Calculated properties

crystal	case	theory	remark	total energy difference with respect to the polar Pca2_1 polymorph [meV per formula unit]
antipolar orthorhombic (Pbca) Hf0.5Zr0.5O2 with Al on 6.25% of the cation sites, Y on 6.25% of the cation sites and compensating vacancies on 3.12% of the O sites	stress-free, one quasi-random Hf14Zr14Al2Y2O62 cell	r²SCAN	not checked against measurements	-14.2
antipolar orthorhombic (Pbca) Hf0.5Zr0.5O2 with Ga on 3.12% of the cation sites and Ta on 3.12% of the cation sites	stress-free, one quasi-random Hf15Zr15GaTaO64 cell	PBEsol	not checked against measurements	-10.1
tetragonal (P42/nmc) ZrO2 with La on 6.25% of the cation sites and compensating vacancies on 1.56% of the O sites	stress-free, one quasi-random Zr30La2O63 cell	r²SCAN	the same calculation in r2SCAN+rVV10 missed its lab check	4.1
tellurium-doped Hf0.5Zr0.5O2, orthorhombic, space group Pbcn (No. 60), 3.12% cation-site doping	stress-free, one quasi-random Zr16Hf15TeO64 cell	r2SCAN+rVV10	not checked against measurements	91.3
orthorhombic antipolar ZrO2 (space group No. 61, Pbca) containing scandium on 3.12% and niobium on 3.12% of its cation sites	stress-free, one quasi-random Zr30ScNbO64 cell	LDA	not checked against measurements	-13.2